LaAl3Br12 [P3_121] / r2SCAN+rVV10 / volume: 35.4 Å³ per atom